| Crystal | Space group | Method | Remark | ΔE_f [eV atom⁻¹] | experiment |
|---|---|---|---|---|---|
| AlCuO2 | R-3m, No. 166 | PBE+D3 | doubtful: it includes the strain energy of another functional's geometry | -1.85 | - |
| Ta2Cl | C2/m | DFT (r2SCAN) | - | -0.13 | - |
| SnZr2SiO8 | Pmmm, No. 47 | DFT-PBE | doubtful: it includes the strain energy of another functional's geometry | -2.59 | - |
| NbTiSr2O6 | P4/mmm, No. 123 | DFT-PBEsol | doubtful: it includes the strain energy of another functional's geometry | -3.14 | - |
| HfZrSi2O8 | Immm | RPBE | - | -2.74 | - |
| rock-salt NaI | - | r2SCAN+D4 | - | -1.66 | formation enthalpy -287.8 kJ/mol (298 K) |
| VNbC2 | P-6m2 | DFT-PBEsol | - | -0.44 | - |
| ordered W2Si0.5Ge2.5 | Imm2, No. 44 | DFT (r2SCAN) | - | 0.91 | - |
| Al4As3Bi | P3m1, No. 156 | DFT-PBEsol | - | -0.24 | - |
| TiCaO3 | Cmcm, No. 63 | DFT-PBEsol | doubtful: it includes the strain energy of another functional's geometry | -3.26 | TiCaO3 (monoclinic): formation enthalpy -1662 kJ/mol |
| Bi2TiScO6 | Amm2 | AM05 | - | -2.21 | - |
| AlGaPSb | P3m1, No. 156 | PET-OMat-S (machine-learned potential) | - | -0.28 | - |
| ordered InCl0.5Br0.5 | Amm2, No. 38 | PET-OMat-S (machine-learned potential) | - | -0.89 | - |
| Co6WTa | P4/mmm, No. 123 | DFT-PBEsol | - | -0.20 | - |
| Ga2In5NAs6 | R3m, No. 160 | PBE+D3(BJ) | - | -0.09 | - |
| Sr2RuNbO6 | P4/mcc | MACE-MPA-0 (machine-learned potential) | - | -2.50 | - |
| LaGe2TaO8 | I-4m2, No. 119 | MACE-MPA-0 (machine-learned potential) | - | -2.46 | - |
| Li3Mn2La | P6/mmm, No. 191 | MACE-MPA-0 (machine-learned potential) | not the ground state | 0.25 | - |
| SnBaAg2S4 | C2/m, No. 12 | PET-OMat-S (machine-learned potential) | - | -0.60 | - |
| BePbSSe | P-6m2, No. 187 | PET-OMAD-S (machine-learned potential) | doubtful: it includes the strain energy of another functional's geometry | -0.42 | - |
| AuCoSb4 | C2/m, No. 12 | DFT (LDA) | doubtful: it includes the strain energy of another functional's geometry | 0.12 | - |
| VAg5O4 | Pmn21, No. 31 | PBE+U | - | -0.87 | - |
| ordered Cd0.5Hg0.5I2 | P-4m2, No. 115 | PBE+D3 | doubtful: it includes the strain energy of another functional's geometry | -0.69 | - |
| CrCoSr3O6 | R-3c, No. 167 | PBE+U | - | -2.58 | - |
| Pb2OSe | P-4m2, No. 115 | LAK | doubtful: it includes the strain energy of another functional's geometry | -0.52 | - |
| InBN2 | Cmm2 | rev-vdW-DF2 | - | 0.03 | - |
| ordered Al1.5Ga0.5S3 | R3, No. 146 | MACE-MPA-0+D3(BJ) (machine-learned potential) | - | -1.03 | - |
| ordered Si0.5Ge2.5N4 | Pm, No. 6 | PET-MAD-S 1.6 (machine-learned potential) | - | -0.37 | - |
| Ba2Ti2O5S | Pmm2 | WC | doubtful: it includes the strain energy of another functional's geometry | -2.77 | - |
| Zr2AlNaO6 | P4/mmm, No. 123 | DFT-PBEsol | - | -2.39 | - |
| Mg3ZnO4 | R-3m | DFT-PBE | - | -2.34 | - |
| Zr2N2O | I4/mmm, No. 139 | DFT-PBEsol | - | -2.19 | - |